Calculated properties

At the ωB97M-V/SMD//B3LYP-D4 with 12 explicit outer waters plus a DLPNO-CCSD(T) correction found without them level, the reaction [Au(NO3)(H2O)3]²⁺ + NO3⁻ ⇌ [Au(NO3)2(H2O)2]⁺ + H2O in aqueous solution (ligand, in any protonation state: nitrate) (remark: the same calculation in ωB97M-V/SMD missed its lab check; the method's mean absolute error on like measurements is 2.3 log units) shows a binding constant expressed as log10 K at 25 °C of 3.6. According to ωB97M-V/C-PCM//B3LYP-D4 with no outer waters, the substitution of H2O in [GaI(H2O)5]²⁺ by I⁻ to give [GaI2(H2O)4]⁺ in water (remark: the same calculation in ωB97M-V/SMD missed its lab check) has a binding constant expressed as log10 K at 25 °C of 2.9.